a C dangling bond (backed by three Si) near the interface of SiO2 on the polar faces of 4H-SiC (model 4), 0.9 Å into the 4H-SiC from interface 2, the C face, (000-1), of 4H-SiC against SiO2 by r2SCAN (remark: one site in one model; shallow levels aren't counted) -> thermodynamically stable charge state with E_F at the 4H-SiC valence band maximum 0.00 e, equilibrium defect charge with E_F aligned to the bottom of the conduction band of 4H-SiC -1 e